Computed values

HSE06 hybrid DFT gives rhombohedral MnWN2 in R3m, no. 160 a theoretical bandgap of 0.95 eV.

r2SCAN meta-GGA predicts that CaMnTiN3 in Pnma has a maximum local magnetic moment of 2.88 μ_B, a magnetic polarization J of 0.00 T and an energy of the lowest non-ferromagnetic order relative to the ferromagnetic state of -210 meV per magnetic atom.

r2SCAN meta-GGA gives Sc3In2N5 in Pm a ΔHf of -1.26 eV/atom.

HSE06 hybrid DFT predicts that hexagonal LuTa7O19 in P-6c2, no. 188 has a theoretical bandgap of 4.85 eV.